First-principles data

reaction IrF6(g) + 3/2 CH3OH(g) → Ir(s) + 3/2 CO(g) + 6 HF(g) | ωB97M(2) with measured sublimation enthalpies (remark: the same calculation in ωB97M-V missed its lab check) | Δ_rH(298 K) -5.59 eV
OH-covered Cu2O(100) (5.6 bridging OH per nm²), a model for native Cu oxide, reaction Ru(EtCp)(NC4H4) → Ru(NC4H4)* + EtCp* (Ru(EtCp)(NC4H4) = (ethylcyclopentadienyl)(pyrrolyl)ruthenium), 1.43 nm² periodic slab, gas held at 10 Pa | transition-state theory on rev-vdW-DF2//r2SCAN+rVV10 (remark: this method missed its lab check on sticking probabilities; with estimated vibrations) | lg(k/s⁻¹) for the reaction starting from the adsorbed state, 250 °C -20.8
α-quartz SiO2(0001) after exchange of 7.0 O/nm² for Cl at a Cl:O ratio of 2:1, starting from the bare siloxane termination, surface area of 1.44 nm² per cell | r2SCAN+rVV10 (remark: a rebuilt layer, which a real surface needn't reach; from a provisional projection) | ⟨ICOHP⟩ of intact Si–O back bonds before modification (lifted surface Si bearing 2 added Cl) -9.07 eV | mean ICOHP of unbroken Si–O backbonds after surface modification (lifted surface Si bound to 2 added Cl) -8.61 eV
HCOOH* → HCO* + OH* on CO/Ru(0001) (CO precoverage = 9.8 nm⁻²), in-plane cell area 1.02 nm² | RPBE//rev-vdW-DF2 (remark: the barrier may be too high, as the path starts above the reactants' lowest state; any barrier to entering the layer is left out) | energy of the activated complex relative to the reactant in the gas phase 1.50 eV
a free-standing (100) film of 6 cation layers cut from β (C2/m) Ga2O3, indexed on a 12.2 × 3.0 × 5.8 Å cell, 2×1 cell, bare | r2SCAN+rVV10 (remark: not checked against measurements) | mean Bader charge of the cations in cation layer 1, counted inward from the surface and averaged over the two faces 1.92 e | mean Bader charge of the cations in cation layer 2, counted inward from the surface and averaged over the two faces 1.96 e | mean Bader charge of the cations in cation layer 3, counted inward from the surface and averaged over the two faces 1.96 e
HfSiO4 (I41/amd), Si on Hf's site, charge 0, Cs symmetry, local vibrational mode: the highest of 4, mostly of atoms other than the defect's Si, in a phonon gap | HSE06 at r2SCAN's lattice (remark: its lab check passed, but had no case like this; the structure may be metastable in r2SCAN) | harmonic wavenumber ν̃ 852 1/cm
substrate-free Hf0.5Zr0.5O2 film 2 cation layers thick, cut parallel to the (001) plane of the monoclinic P21/c crystal, 2 H2O adsorbed on each side of the slab per 27 Å² cell, alternating Hf and Zr cation planes | one-shot HSE06 on r2SCAN+rVV10 orbitals and geometries (remark: this method missed its lab check; sensitive to the arrangement of H; the k-mesh can miss a band edge) | depth of the bulk valence band maximum below the higher of the two surface vacuum levels 7.18 eV | ionization energy from the bulk VBM at the surface with the lower vacuum level 6.94 eV
O_i point defect near the interface of a-Al2O3 on a-InGaZnO4, 3.9 Å into the amorphous InGaZnO4 from interface 1, bonded to 1 Ga + 2 O at charge +2, bonded to 1 Ga + 2 In at charge -2 | r²SCAN (remark: one site in one model; its depth differs with its charge; the same calculation in HSE06 missed its lab check) | U_eff = E(q+1) + E(q−1) − 2E(q) at q = 0 0.45 eV
amorphous In-Ga-Zn oxide (In:Ga:Zn = 3:1:1), Zn atom (neighbours O at 1.87, 1.94, 1.96 and 2.37 Å; nearest metal Zn at 2.79 Å; 2.82 Å from the defect) at interstitial H (charge +1; as a hydroxyl; nearest metals Zn at 2.4 Å, Zn at 2.4 Å, In at 2.6 Å, Zn at 2.8 Å and Zn at 2.9 Å) | HSE06 on r2SCAN geometries (remark: such values missed their lab check; a learned potential made the glass) | ⁶⁷Zn NMR quadrupolar coupling parameter C_Q 42.6 MHz | EFG asymmetry parameter η 0.39
5-layer stack of WS2 in AbA BcB CaC BcB CaC stacking, stacking listed bottom to top, anions in uppercase | rev-vdW-DF2 (remark: not checked against measurements) | V_2 − V_1 (mean electrostatic potential at each layer's atoms, layers numbered from the bottom) -52.3 mV | V_3 − V_2 (mean electrostatic potential at each layer's atoms, layers numbered from the bottom) -60.2 mV | V_4 − V_3 (mean electrostatic potential at each layer's atoms, layers numbered from the bottom) 59.8 mV | V_5 − V_4 (mean electrostatic potential at each layer's atoms, layers numbered from the bottom) -68.5 mV
wet chemical oxidation of the Ge-Si bond in SiGe (cluster model GeH2(SiH3)-SiH3) by ClO⁻ in water, one-step oxidation, [etchant] = 1 M, 3 extra explicit H2O | ωB97M-V/C-PCM//B3LYP-D4 (remark: this method missed its lab check) | Gibbs free energy of the reactant complex relative to the separated reactants at 25 °C 40.2 kJ/mol | Gibbs energy of the transition state relative to the separated reactants (Ge-O forms, Si-O forms, Ge-Si breaks and O-Cl breaks, 25 °C) 55.5 kJ/mol | ΔG(separated reactants → product complex) at 25 °C -372.3 kJ/mol
WAl5 (P6322), (10-11) surface, outer planes as cut: Al/Al/Al/Al at depths of 0.0/0.3/0.7/1.0 Å | rev-vdW-DF2 (remark: not checked against measurements) | WF 4.34 eV